tetragonal ordered CeMnSi₀.₇₅Ge₀.₂₅ in I4mm
functional: PET-OMat-S (machine-learned potential)
K0: 77 GPa

monoclinic iron nickel sulfide FeNi₂S₄ in C2/m
functional: PBEsol
remark: doubtful: it relaxed to a cell whose proportions differ from the given one's by over 8%
density of states within about 0.2 eV of the Fermi energy: 0.725 states/eV per atom
spin polarisation near the Fermi level: -18.06 %
maximum spin magnetic moment on a single atom: 0.385 μ_B